Simulation summary

## pristine Mo(110) against hydroxylated m-ZrO2(-111) carrying 4.5 μ-OH per nm², initial uptake of tetrakis(dimethylamido)molybdenum with no inhibitor, precursor at 10 Pa
transition-state theory on optB88-vdW//r2SCAN+rVV10 (no better than guessing on published processes) results
remark: r2SCAN+rVV10 missed its lab check on sticking probabilities; first steps on ideal surfaces, not a film's selectivity; this approach missed its lab check on selectivity; uptake on Mo(110) may be too high
log10 of the ratio of the uptake rate on Mo(110) to that on ZrO2 at 150 °C: 0.7
log10 of the ratio of the uptake rate on Mo(110) to that on ZrO2 at 250 °C: 2.4
log10 of the ratio of the uptake rate on Mo(110) to that on ZrO2 at 350 °C: 3.5